| crystal | space group | theory | G [GPa] | elastic modulus (E) [GPa] |
|---|---|---|---|---|
| KAsO₃ (potassium metaarsenate) | No. 2 | r²SCAN | 10 | 27 |